## WPt3 intermetallic (P63/mmc, #194), W-site Ta, on 1 of 6 sublattice sites
HSE06 hybrid DFT results
remark: doubtful: it includes the strain energy of another functional's geometry
ΔE_sub: -2.47 eV

## 2H-WTe2 (P63/mmc)
optB88-vdW results
calculated widest band gap in the vicinity of the Fermi level: 0.968 eV
calculated energy gap between occupied and unoccupied states: 0.968 eV
measured: WTe2 (1T', 6-layer polytype): band gap 0.06 eV (quantum spin Hall monolayer on bilayer graphene/6H-SiC, scanning tunneling spectroscopy)

## Ba3In3Ga2 (P63/mmc), neutral Ga vacancy, 32-atom cell, from the pure elements
r2SCAN meta-GGA results
E_f: 1.19 eV

## CaMn2O8 (calcium manganese oxide) (P-3m1, #164)
HSE06+D3(BJ) results
calculated bandgap energy: 2.84 eV

## Hf2TaNbGe2 (Immm)
SevenNet-l3i5 (machine-learned potential) results
lowest optical phonon frequency at Γ (imaginary shown as negative): 81.59 cm⁻¹

## Ni2AuSn2Sb2 (nickel gold tin antimonide) (R-3m, #166), (10-11) surface plane, 11.0-Å-thick slab
r2SCAN meta-GGA results
specific surface energy: 0.59 J m-2

## Sr2NiGe (R3m), (11-20) surface, 10.5 Å film
DFT-LDA results
remark: doubtful: it includes the strain energy of another functional's geometry
specific surface energy: 0.77 J m-2

## Mo4S3Te5 (P1, #1), S-site I (site 1 of 3), on 1 of 6 sublattice sites
LAK results
calculated widest band gap in the vicinity of the Fermi level: 0.435 eV
calculated energy gap between occupied and unoccupied states: 0.000 eV

## Ba2Mg17 intermetallic (R-3m, #166), neutral vacant Ba site, 38-atom host supercell
r2SCAN meta-GGA results
average displacement of first-nearest-neighbor atoms away from the defect site: -0.005 Å
maximum displacement of a host atom from its unrelaxed position: 0.092 Å

## Fe11Si5 (Pm-3m), V substituting for Si (site 1 of 3), 20% V
DFT (PBEsol) results
density of states within about 0.4 eV of the Fermi energy: 0.783 states/eV per atom
spin polarization around the Fermi energy: 34.21 %
total magnetic moment per cell: 12.98 μB
highest spin magnetic moment among all atomic sites: 2.552 μB

## La4HfAs5 (lanthanum hafnium arsenide) (I4, #79), As-site Sn (next to 2 Hf and 4 La), on 1 of 15 sublattice sites
HISS results
density of states within about 0.4 eV of the Fermi energy: 0.153 states/eV per atom

## Pt2CuZn intermetallic (R-3m, #166), (11-20) surface plane, 4.1-Å-thick slab
DFT (PBEsol) results
vacuum work function: 4.96 eV

## AcAt3, slab cut parallel to the (0001) plane, about 12 Å thick, with iodine in place of the outermost astatine
HSE06 hybrid DFT results
calculated bandgap energy: 3.19 eV

## GeP, sheet
DFT-LDA results
electron affinity χ: 4.73 eV

## YW4Cu3O12 (yttrium tungsten copper oxide) (Im-3, #204)
HSE06 hybrid DFT results
E_f: -1.62 eV atom⁻¹

## Al4N2PAs (P3m1, #156), As-site C, on 1 of 4 sublattice sites
HSE06 hybrid DFT results
density of states within about 0.4 eV of the Fermi energy: 0.086 states/eV per atom

## Pt4AuCu (P4/mmm), (110) surface, 3.9 Å film
vdW-DF3-opt2 results
vacuum work function: 5.86 eV

## HfNb3Pt4Ge4 (Pm)
MACE-MPA-0 (machine-learned potential) results
G_VRH: 72.19 GPa
isotropic Young's modulus in the Voigt–Reuss–Hill (VRH) scheme: 194.4 GPa
frequency of the highest optical mode at Γ in the computed cell: 232.7 cm⁻¹
enthalpy of mixing ΔH_mix from the Pnma end members HfPtGe and NbPtGe: -1.952 meV atom⁻¹
Poisson's ratio (Voigt–Reuss–Hill average): 0.347
speed of sound (longitudinal, polycrystalline): 4.860 km/s

## Hf3Co3Ga intermetallic (Cmcm, #63), Ga-site Sn, on 1 of 6 sublattice sites
r2SCAN meta-GGA results
lattice parameter a: 3.977 Å
lattice constant b: 9.108 Å
unit-cell parameter c: 12.07 Å
average distance from the dopant site to its 4 nearest neighbors: 2.515 Å
volume change per atom: 1.027 %

## Zn2BeSeTe2 (P3m1, #156)
r2SCAN meta-GGA results
V/N: 24.6 Å³ per atom

## RbAu2AsS4 (I222), (100) surface, 9.3 Å film
GAM results
specific surface energy: 0.23 J m-2

## Zr2Pd4ZnAl intermetallic (P-3m1, #164), Pd-site In (next to 4 Pd, 3 Zn and 4 Zr), on 1 of 16 sublattice sites
HSE06 hybrid DFT results
density of states within about 0.4 eV of the Fermi energy: 0.441 states/eV per atom

## VMoSi4 (vanadium molybdenum silicide) (Cmme, #67)
PET-OMat-S (machine-learned potential) results
E_f: -0.45 eV atom⁻¹

## NiBiF5 (nickel bismuth fluoride) (C2/c, #15), Bi-site Si, on 1 of 4 sublattice sites
HSE06 hybrid DFT results
remark: not the ground state
calculated widest band gap in the vicinity of the Fermi level: 3.169 eV
calculated energy gap between occupied and unoccupied states: 0.227 eV
total magnetic moment per cell: 7 μB
highest spin magnetic moment among all atomic sites: 1.792 μB